Computed values

Mg2 Mn2 O9 Ta2 in P-3c1 by DFT (r2SCAN) -> largest atom-resolved magnetic moment 4.13 Bohr magnetons, μ_0M_s 0.00 T, energy gain of the FM state over the most stable alternative spin configuration -45 meV per magnetic atom
La4 O9 Zn3 in Pnma by hybrid DFT (HSE06) -> computed smallest direct gap 3.43 eV
Hf2 N3 Y1 in P-3m1, technetium dissolved at low concentration by DFT (r2SCAN) -> enthalpy of solution of Tc 2.01 eV, dissolution energy of technetium at saturation 2.14 eV, volume change per Tc solute atom -3.1 Å³
As2 S1 Te2 in R-3m by r2SCAN+rVV10 -> exfoliation energy 20.4 meV/Å^2, IP of the freestanding monolayer 5.06 eV, total magnetic moment per area of an isolated single layer 0 μB per nm², computed offset of the lowest direct gap above the band gap E_g in a free-standing single layer 0.07 eV, computed band gap increase from bulk to freestanding monolayer 0.35 eV
Tl2PbHfSe4 in C2/c by G₀W₀@r2SCAN (with r2SCAN's spin-orbit coupling added) -> computed smallest direct gap from G0W0 with spin-orbit coupling 2.10 eV, computed difference between the direct and fundamental band gaps (G0W0+SOC) 1.04 eV
gamma-CuI in F-43m by hybrid DFT (HSE06) -> computed bandgap energy 2.7 eV; vs experiment: band gap 3.1 eV (zincblende)
Ag2 S3 in Fdd2 by r2SCAN+rVV10 -> density 4.63 g/cm^3, formation energy with respect to competing phases 114 meV atom⁻¹, atomization energy per atom 3.08 eV/atom
Ba7 Ca1 O32 W8(112) slab in I-4 by DFT (r2SCAN) -> surface energy 0.5 J m⁻²
α-sodium metaaluminate in R-3m by r2SCAN+rVV10 -> density 3.65 g/cm^3, formation energy with respect to competing phases 5 meV atom⁻¹, atomization energy per atom 5.48 eV/atom; vs experiment: density 3.61 g/cm³ (α-NaFeO2 type, high-pressure form, synthesised at 110 kbar and 900 C)
As4 Cd1 O12 Pd1 in P-31m by DFT (r2SCAN) -> density 6.05 g/cm^3, formation energy with respect to competing phases 2 meV atom⁻¹, atomization energy per atom 4.07 eV/atom
ScTi2N2 in C2/m by DFT (r2SCAN) -> shear modulus 125 GPa, elastic modulus 307 GPa
TiMoN2 in P63/mmc by DFT (r2SCAN) -> density 7.33 g/cm^3, atomization energy per atom 6.01 eV/atom, electronic density of states at the Fermi level N(E_F) 0.689 per eV per atom